First-principles data

With r2SCAN+rVV10 with HSE06 band edges, we obtain for a SmSF (001) [P4/nmm]/YScO$_3$ (001) [Pnma] heterostructure (remark: 4f levels left out) a VBO (SmSF relative to YScO$_3$) of 0.815 eV and a CBO (SmSF relative to YScO$_3$) of -3.45 eV.